First-principles data

[r²SCAN+rVV10] tetragonal CuCd₂AlTe₄ (I4̄): mass density = 5.61 g/cm^3, decomposition energy (negative if stable) = 3 meV atom⁻¹, E_coh = 3.02 eV/atom
[r²SCAN] NiBe3 (I4/mmm): mass density = 4.26 g/cm^3, decomposition energy (negative if stable) = 12 meV atom⁻¹, E_coh = 4.30 eV/atom, density of states at the Fermi level = 0.23 per eV per atom
[r²SCAN] tetragonal Fe₂Cu (I4/mmm): mass density = 8.13 g/cm^3, E_coh = 4.24 eV/atom, density of states at the Fermi level = 1.06 per eV per atom
[r²SCAN] hexagonal Co₃Be₅B (P6̄2m): mass density = 5.30 g/cm^3, E_coh = 4.58 eV/atom, density of states at the Fermi level = 0.272 per eV per atom
[r²SCAN+U] orthorhombic NiB₄O₇ (Ama2): mass density = 3.89 g/cm^3, decomposition energy (negative if stable) = 12 meV atom⁻¹
[r²SCAN] PtAu3 (P63/mmc): mass density = 19.26 g/cm^3, decomposition energy (negative if stable) = 49 meV atom⁻¹, E_coh = 3.94 eV/atom, density of states at the Fermi level = 0.33 per eV per atom
[r²SCAN+rVV10] rhombohedral Cs₃Rb₆Tl₃Re₁₂Te₂₉Se (R3): mass density = 6.45 g/cm^3, decomposition energy (negative if stable) = 22 meV atom⁻¹
[r²SCAN] cubic TiPt₂Zn (Fm3̄m): mass density = 13.98 g/cm^3, decomposition energy (negative if stable) = 88 meV atom⁻¹, E_coh = 5.20 eV/atom, density of states at the Fermi level = 0.59 per eV per atom
[r²SCAN+rVV10] cubic PdBi₄ (Im3̄m): mass density = 10.40 g/cm^3, decomposition energy (negative if stable) = 193 meV atom⁻¹, E_coh = 2.87 eV/atom, density of states at the Fermi level = 0.61 per eV per atom
[r²SCAN] 4H-gallium nitride (P6₃mc): mass density = 6.09 g/cm^3, decomposition energy (negative if stable) = -621 meV atom⁻¹, E_coh = 4.44 eV/atom [measured: GaN (hexagonal, P63mc): density 6.1 g/cm³ (293 K); GaN (wurtzite, P63mc): cohesive energy 4.48 eV per atom]
[r²SCAN] tetragonal aluminum tantalate (I4₁/a): mass density = 7.86 g/cm^3, decomposition energy (negative if stable) = 58 meV atom⁻¹, E_coh = 6.95 eV/atom [measured: AlTaO4 (alumotantite, Pbcn): density 7.47 g/cm³]
[r²SCAN+rVV10] monoclinic Cs₄Cd₃Te₇ (Cm): mass density = 5.04 g/cm^3, decomposition energy (negative if stable) = 51 meV atom⁻¹, E_coh = 2.60 eV/atom
[r²SCAN] cubic thorium monophosphide (Fm3̄m): mass density = 8.64 g/cm^3, decomposition energy (negative if stable) = -310 meV atom⁻¹, E_coh = 6.40 eV/atom, density of states at the Fermi level = 0.60 per eV per atom [measured: density 8.81 g/cm³ (NaCl type, 298 K, P-deficient), cohesive energy 1270 kJ/mol (heats of formation)]
[r²SCAN+U] Li2MnSi2O6 (Fdd2): mass density = 2.90 g/cm^3, decomposition energy (negative if stable) = 14 meV atom⁻¹
[r²SCAN+U] triclinic Zn₂CrTa₂O₈ (P1̄): mass density = 7.48 g/cm^3, decomposition energy (negative if stable) = 73 meV atom⁻¹
[r²SCAN] orthorhombic CaWON₂ (Pna2₁): mass density = 7.31 g/cm^3, decomposition energy (negative if stable) = -18 meV atom⁻¹, E_coh = 6.08 eV/atom
[r²SCAN] orthorhombic RuOsSi₃ (Pbcn): mass density = 8.98 g/cm^3, decomposition energy (negative if stable) = 19 meV atom⁻¹, E_coh = 6.22 eV/atom
[r²SCAN] KVWO6 (P212121): mass density = 4.61 g/cm^3, decomposition energy (negative if stable) = 17 meV atom⁻¹, E_coh = 5.81 eV/atom
[r²SCAN+U] triclinic Na₄Li₂Fe₃(PO₄)₄ (P1̄): mass density = 3.43 g/cm^3, decomposition energy (negative if stable) = 25 meV atom⁻¹
[r²SCAN] Sc2Pt3Zn14 (R-3m), no spin: mass density = 9.05 g/cm^3, E_coh = 2.83 eV/atom, density of states at the Fermi level = 0.391 per eV per atom
[r²SCAN+U] Nb5V4O12 (Pmn21): mass density = 6.01 g/cm^3, decomposition energy (negative if stable) = 40 meV atom⁻¹
[r²SCAN+rVV10] orthorhombic Ba₂HfTe₂Se₂ (Pbam): mass density = 6.05 g/cm^3, E_coh = 4.91 eV/atom
[r²SCAN+rVV10] BeGaAsTe (Pmn21): mass density = 5.21 g/cm^3, decomposition energy (negative if stable) = 11 meV atom⁻¹, E_coh = 3.56 eV/atom
[r²SCAN] hexagonal Sc₂VC₂N (P6₃/mmc): mass density = 4.55 g/cm^3, decomposition energy (negative if stable) = 27 meV atom⁻¹, E_coh = 6.59 eV/atom, density of states at the Fermi level = 0.36 per eV per atom